Compound & Theory & Remark & Result \\
\hline
P63/mmc AuSn(10-11) on F-43m GaN(110), fit 2 & r2SCAN+rVV10 with HSE06 band edges & this method failed a lab check: a barrier's change between two metals on one substrate & electron Schottky barrier 0.813 eV; hole Schottky barrier 2.19 eV \\
α-FeSi2 on GaP(110) & r2SCAN with HSE06 band edges & this method failed a lab check: a barrier's change between two contacts on one III–V crystal; this method failed a lab check: a barrier's change between two nitrides or other such compounds on Si or Ge & electron Schottky barrier 1.11 eV; hole Schottky barrier 1.12 eV \\
Ni(001) on Sr2TiO4(001) (K2NiF4 structure) & r2SCAN+rVV10 with HSE06 band edges & - & electron Schottky barrier 0.845 eV \\
orthorhombic NiSi(001) deposited on tetragonal ZnF2(100) & r2SCAN+rVV10 with HSE06 band edges & this method failed a lab check: a barrier's change between two metals on one substrate & electron Schottky barrier 1.64 eV; hole Schottky barrier 4.52 eV \\
orthorhombic W2C(101) deposited on hexagonal Li3P(0001) & r2SCAN+rVV10 with HSE06 band edges & this method failed a lab check: a barrier's change between two metals on one substrate & electron Schottky barrier -0.114 eV; hole Schottky barrier 1.40 eV \\
P4/mmm FePt(100) on F-43m ZnS(110) & r2SCAN+rVV10 with HSE06 band edges & this method failed a lab check: a barrier's change between two metals on one substrate & electron Schottky barrier 1.31 eV; hole Schottky barrier 2.10 eV \\
orthorhombic ZrSi2(010) deposited on orthorhombic AlGaN2(100) [wurtzite (11-20)] & r2SCAN+rVV10 with HSE06 band edges & this method failed a lab check: a barrier's change between two metals on one substrate & electron Schottky barrier 1.42 eV; hole Schottky barrier 2.97 eV \\
Pm-3m LaPd3(100) on Fm-3m NaBr(100) & r2SCAN+rVV10 with HSE06 band edges & this method failed a lab check: a barrier's change between two metals on one substrate & electron Schottky barrier 1.29 eV; hole Schottky barrier 4.05 eV \\